Be2 N3 P1 (#36)
functional: PET-OMAD-S (machine-learned potential)
remark: without LO-TO splitting
ω_max(Γ): 1016 1/cm

O8 P2 Sn1 Sr1 (#147)
functional: HSE06
remark: without LO-TO splitting
ω_max(Γ): 1212 1/cm

CuZnAs (P63mc)
functional: LDA
remark: without LO-TO splitting
ω_max(Γ): 247 1/cm

Al3 As4 Ga1 (#115)
functional: PBEsol
remark: without LO-TO splitting
ω_max(Γ): 385 1/cm